monoclinic HfO2 (space group P2_1/c), titanium–nitrogen defect pair (Ti_Hf–N_i), charge +2, spin 1/2, about C1 symmetry, nucleus: Hf with 7 O at 2.03 to 2.43 Å, 3.23 Å from the atom with the most spin by HSE06 (remark: the isotropic part lacks core polarization) => isotropic component of the ¹⁷⁷Hf hyperfine tensor 12.8 MHz, ¹⁷⁷Hf anisotropic hyperfine parameter b (A∥ = a + 2b) 1.31 MHz